Computed values

We ran a learned potential, which relaxed it where DFT didn't on orthorhombic barium aluminum pentafluoride (BaAlF5) (Cmcm, #63) and found that its equilibrium volume predicted by a machine-learned interatomic potential is 14.41 Å3/atom, its formation energy from geometry optimization with a machine learning interatomic potential alone is -4.081 eV atom⁻¹ and its energy above hull after MLIP-only relaxation is 26 meV atom⁻¹.